Ir2TiSc (space group Cmmm, orthorhombic) by PBEsol+DMFT -> largest lasting moment of a d shell in the paramagnet 0.130 μB, largest instantaneous moment of a d shell 1.560 μB, mass enhancement of the quasiparticles 1.097
Ni4PtZr (space group F-43m, cubic), pressurized to 2.5 GPa by PBEsol+DMFT -> largest lasting moment of a d shell in the paramagnet 0.155 μB, largest instantaneous moment of a d shell 1.025 μB, mass enhancement of the quasiparticles 1.551
L10 PdMn by PBEsol+DMFT -> largest lasting moment of a d shell in the paramagnet 3.981 μB, largest instantaneous moment of a d shell 4.058 μB
Fe2Sr2OS2F2 (space group I4/mmm, tetragonal) by PBEsol+DMFT -> largest lasting moment of a d shell in the paramagnet 3.790 μB, largest instantaneous moment of a d shell 3.819 μB
InZrTi (space group I4mm, tetragonal) by PBEsol+DMFT -> largest lasting moment of a d shell in the paramagnet 0.199 μB, largest instantaneous moment of a d shell 1.664 μB, mass enhancement of the quasiparticles 1.169
IrNb (space group Cmmm, orthorhombic) by PBEsol+DMFT -> largest lasting moment of a d shell in the paramagnet 0.112 μB, largest instantaneous moment of a d shell 1.721 μB, mass enhancement of the quasiparticles 1.090
IrCoGe4 (space group P4/mmm) by PBEsol+DMFT -> largest lasting moment of a d shell in the paramagnet 0.067 μB, largest instantaneous moment of a d shell 1.334 μB, mass enhancement of the quasiparticles 1.100
ZrMnCu2Te4 (space group Fmm2, orthorhombic) by PBEsol+DMFT -> largest lasting moment of a d shell in the paramagnet 4.762 μB, largest instantaneous moment of a d shell 4.789 μB
B27 TiSi, (001) biaxial strain, ε = +1% by PBEsol+DMFT -> largest lasting moment of a d shell in the paramagnet 0.029 μB, largest instantaneous moment of a d shell 1.637 μB, mass enhancement of the quasiparticles 1.142
Sr2Fe2OS2Cl2 (space group I4/mmm), +1% uniaxial strain along [001] by PBEsol+DMFT -> largest lasting moment of a d shell in the paramagnet 3.831 μB, largest instantaneous moment of a d shell 3.855 μB
Ca2RhAgN (space group P4/mmm) by PBEsol+DMFT -> largest lasting moment of a d shell in the paramagnet 0.069 μB, largest instantaneous moment of a d shell 1.154 μB, mass enhancement of the quasiparticles 1.048
PbTi2Zr2Sb (space group I4mm, tetragonal) by PBEsol+DMFT -> largest lasting moment of a d shell in the paramagnet 0.396 μB, largest instantaneous moment of a d shell 1.697 μB, mass enhancement of the quasiparticles 1.333
VMoTe4 (space group P-6m2, hexagonal), [1-100] axis strained uniaxially by -1.5% by PBEsol+DMFT -> largest lasting moment of a d shell in the paramagnet 0.770 μB, largest instantaneous moment of a d shell 2.008 μB, mass enhancement of the quasiparticles 1.739
CuMg3S3Se (space group Cm, monoclinic) by PBEsol+DMFT -> largest lasting moment of a d shell in the paramagnet 0.085 μB, largest instantaneous moment of a d shell 0.523 μB, mass enhancement of the quasiparticles 1.065
Cr3N (space group P6322, hexagonal), (0001) biaxial strain, ε = -4.5% by PBEsol+DMFT -> largest lasting moment of a d shell in the paramagnet 0.298 μB, largest instantaneous moment of a d shell 2.005 μB, mass enhancement of the quasiparticles 1.410
Co2Si (space group Fm-3m, cubic), under biaxial strain of +2% in the (001) plane, other dimensions fixed by PBEsol+DMFT -> largest lasting moment of a d shell in the paramagnet 0.300 μB, largest instantaneous moment of a d shell 1.408 μB, mass enhancement of the quasiparticles 1.588
NbS (space group Cmcm, orthorhombic) by PBEsol+DMFT -> largest lasting moment of a d shell in the paramagnet 0.073 μB, largest instantaneous moment of a d shell 1.687 μB, mass enhancement of the quasiparticles 1.116
Co3PtN (space group Pm-3m) by PBEsol+DMFT -> largest lasting moment of a d shell in the paramagnet 0.884 μB, largest instantaneous moment of a d shell 1.650 μB, mass enhancement of the quasiparticles 2.416
Fe4TiMg (space group F-43m, cubic) by PBEsol+DMFT -> largest lasting moment of a d shell in the paramagnet 1.193 μB, largest instantaneous moment of a d shell 2.103 μB, mass enhancement of the quasiparticles 2.786
NbWAs2P2 (space group Cm, monoclinic) by PBEsol+DMFT -> largest lasting moment of a d shell in the paramagnet 0.080 μB, largest instantaneous moment of a d shell 1.710 μB, mass enhancement of the quasiparticles 1.038
Cr3N2 (space group R-3m), -1.6% uniaxial strain along [1-100] by PBEsol+DMFT -> largest lasting moment of a d shell in the paramagnet 0.287 μB, largest instantaneous moment of a d shell 1.953 μB, mass enhancement of the quasiparticles 1.385
Ni2Ti (space group Fd-3m, cubic), [001] axis strained uniaxially by -1.6% by PBEsol+DMFT -> largest lasting moment of a d shell in the paramagnet 0.271 μB, largest instantaneous moment of a d shell 1.654 μB, mass enhancement of the quasiparticles 1.345
Sc2MnAuC (space group P4/mmm) by PBEsol+DMFT (remark: not the ground state) -> largest lasting moment of a d shell in the paramagnet 2.741 μB, largest instantaneous moment of a d shell 3.098 μB
PdSe2Br6 (space group P-1, triclinic) by PBEsol+DMFT -> largest lasting moment of a d shell in the paramagnet 0.000 μB, largest instantaneous moment of a d shell 0.789 μB
Ni3In2Sn (space group P6/mmm) by PBEsol+DMFT -> largest lasting moment of a d shell in the paramagnet 0.062 μB, largest instantaneous moment of a d shell 0.978 μB, mass enhancement of the quasiparticles 1.312
Cu2FeI4 (space group I-42m) by PBEsol+DMFT -> largest lasting moment of a d shell in the paramagnet 3.863 μB, largest instantaneous moment of a d shell 3.885 μB
MnZnP (space group P4/nmm, tetragonal) by PBEsol+DMFT -> largest lasting moment of a d shell in the paramagnet 1.931 μB, largest instantaneous moment of a d shell 2.580 μB
Sn2TiHfC4 (space group P3m1, trigonal) by PBEsol+DMFT -> largest lasting moment of a d shell in the paramagnet 0.000 μB, largest instantaneous moment of a d shell 1.447 μB
RhCsS2 (space group R-3m, rhombohedral) by PBEsol+DMFT -> largest lasting moment of a d shell in the paramagnet 0.021 μB, largest instantaneous moment of a d shell 1.171 μB
Ru3Pt (space group Pm-3m) by PBEsol+DMFT -> largest lasting moment of a d shell in the paramagnet 0.145 μB, largest instantaneous moment of a d shell 1.594 μB, mass enhancement of the quasiparticles 1.218
CrC (space group Fm-3m) by PBEsol+DMFT -> largest lasting moment of a d shell in the paramagnet 0.700 μB, largest instantaneous moment of a d shell 2.021 μB, mass enhancement of the quasiparticles 1.723
CrCo2Se4 (space group P-42m, tetragonal), fixed Co2CrS4 cell by PBEsol+DMFT -> largest lasting moment of a d shell in the paramagnet 0.654 μB, largest instantaneous moment of a d shell 2.075 μB, mass enhancement of the quasiparticles 1.753